Q: What does MACE-MPA-0 (machine-learned potential) give for TaNb3Mn2In2 (space group I4/mmm)?
A: The volume is 17.3 Å³/atom.

Q: What does optPBE-vdW give for neutral Vac(V) (12-fold site) in V (space group Pm-3n, no. 223) (periodic cell with 32 atoms)?
A: The density of states within about 0.4 eV of the Fermi level is 1.485 states/eV per atom.

Q: What does PBEsol give for a (110) film of IrIn2 (about 9 Å thick, with Zn for the outermost In)?
A: The mean distance to the nearest neighbour is 2.573 Å, the height between the outermost atoms is 6.243 Å and the distance from a replaced site to the nearest atom of the rest of the film is 2.546 Å.

Q: What does HISS give for the (110) surface of NiCo2Fe3 (space group P4mm, no. 99) (6.9 Å slab)?
A: The net magnetic moment is 2.35 μB/atom.

Task: estimate the OFR2 result for Co3Ir3MoW (space group P-6m2, no. 187).
Answer: density of states within about 0.4 eV of the Fermi level 0.691 states/eV per atom, spin polarisation near the Fermi level 5.88 % and largest spin moment on one atom 0.780 μB

Task: estimate the EAM (force field) result for the (100) surface of Ta3Ni4 (space group I4/mmm) (7.8 Å film).
Answer: surface energy 2.19 J/m2

Q: What does r²SCAN+SOC give for TaNbW4 (space group P-3m1)?
A: The density of states within about 0.4 eV of the Fermi level is 0.475 states/eV per atom.

Task: estimate the r²SCAN+rVV10 result for the (001) surface of Pb4CdS5 (space group I4/m) (5.9 Å film).
Answer: calculated band gap 2.12 eV